First-principles data

Gd0.25La1.75Sn2O7 [Fd-3m], random alloy
functional: r²SCAN
energy of mixing: 0.6 meV per atom
alloy interaction parameter: 0.029 eV per shared site
net magnetic spin moment μ_spin: 0.00 Bohr magnetons per atom
D_calc: 6.86 g/cm3
volume in excess of the Vegard's law prediction: 0.0 %

Y0.5La0.5OF [P4/nmm], random alloy
functional: r²SCAN
energy of mixing: 21.9 meV per atom
alloy interaction parameter: 0.262 eV per shared site
D_calc: 5.58 g/cm3
volume in excess of the Vegard's law prediction: 0.4 %